DFT results

1. clean W(110), adsorbed product of the step AlMe2(OiPr) → AlMe(OiPr)* + Me*, coverage 0.88 per nm²: r2SCAN on r2SCAN+rVV10 geometries (remark: the product may have lower forms) Φ (with adsorbate) 3.95 eV
2. 0.5 ML O(3-fold hollow)/Mo(110)-(2×1), intact adsorbed Hf(NEtMe)4, coverage 0.55 per nm²: r2SCAN on r2SCAN+rVV10 geometries (remark: at best metastable, as a reacted form is lower) Φ (with adsorbate) 4.06 eV
3. clean Ta(110), adsorbed product of the step Si2H6 → SiH3* + SiH3*, coverage 0.81 per nm²: r2SCAN on r2SCAN+rVV10 geometries (remark: the product may have lower forms) Φ (with adsorbate) 4.71 eV
4. clean Pt(111), reacted SiH3(NiPr2) (split into C6H14NSi (on Pt) and 3 × H (on Pt)), coverage 0.94 per nm²: r2SCAN on r2SCAN+rVV10 geometries (remark: other products may be lower) Φ (with adsorbate) 4.47 eV